DFT results

We ran HSE06-D3(BJ)//r2SCAN+rVV10 on the reaction O-Si(OEt)3* + H → O-Si(OEt)2(OCHMe)* + H2 (hydrogen abstraction by a radical; following O-H* + Si(OEt)4 → O-Si(OEt)3* + EtOH; the grafted Si is bonded to one O of the surface) on (101) surface of α-cristobalite SiO₂ with 4.9 Q³ silanols per nm² (periodic cell with a 1.63 nm² cross section) (remark: not checked against measurements) and found that its Ea (from the adsorbed state) is 0.19 eV, its barrier height measured from the separated reactants is 0.22 eV, its reverse energy barrier from the product state before desorption is 0.46 eV and its overall Ea (max. rise from any state to a later state, incl. desorption) is 0.22 eV.
When the etch step (*Si)GeF3 + HF(g) → *SiH + GeF4(g) (HF breaking the last Ge-Si back bond) on Si(111), with one H on each top Si atom (1.15 nm² cell) is calculated with r2SCAN+rVV10 (remark: this method missed its lab check on barriers; a lower path may exist), the energy barrier from the adsorbed reactants to the transition state is 1.99 eV, the energy of the transition state with respect to the infinitely separated reactants is 1.64 eV and the backward activation energy Ea,b (adsorbed products as reference) is 1.48 eV.